BaIn2I6 [#146] by r2SCAN+rVV10 -> theoretical density 4.50 g/cm3, E_hull (compound itself excluded from the hull) 58 meV atom⁻¹, cohesion energy 2.84 eV/atom
Cd3Zn2TeSe4 [#44] by phonons at Γ and the response to a field (r2SCAN+rVV10) -> relative permittivity ε_r (static, AMSET input) 10.2, effective phonon energy for polar optical scattering 26 meV
RbKTe [P4/nmm], (103) surface by r2SCAN+rVV10 -> surface energy per unit area 0.29 J m-2
AgCd2AlS4 [#121] by r2SCANh -> mean atomic volume 23.2 Å^3/atom